InSeF (C2/m) by LDA -> hole mass (harmonic mean over directions) 0.634 m_e, shear modulus (Hill average) 12.62 GPa, Young's modulus (Hill average) 33.44 GPa, Poisson's ratio (Hill average) 0.325